First-principles data

When Ba2Ge [Fm-3m, #225] is calculated with DFT-r2SCAN (remark: without LO-TO splitting), the highest Γ-point phonon frequency is 106 1/cm.